DFT results

1. BaZrO3 perovskite (1 Sc replacing Zr, 1 H interstitial, 8-f.u. cell), lowest-energy configuration found, zero stress, space group Pm, pseudocubic axes with a ≤ b ≤ c: PBEsol on r²SCAN+rVV10 geometries (remark: not checked against measurements) mean Born effective charge Z*_aa of Ba 2.73 e, site-averaged b-axis Born effective charge of barium 2.76 e, mean cc component of the Born effective charge tensor of Ba 2.75 e, mean Born effective charge Z*_aa of Zr 6.05 e, site-averaged b-axis Born effective charge of zirconium 5.89 e, mean cc component of the Born effective charge tensor of Zr 6.05 e